Within RPBE at r2SCAN's lattice, sulfur incorporated on the arsenic sublattice next to a gallium antisite on the arsenic site (S$_\text{As}$–Ga$_\text{As}$) in zinc-blende GaAs [F$\bar{4}$3m, No. 216] (Cs-symmetric defect, net charge +1) (remark: the ground state's spin is unsure) is found to have a mean distance from S to 4 Ga neighbours (for the defect's S, 64-site cell, one k-point) of 2.463 Å.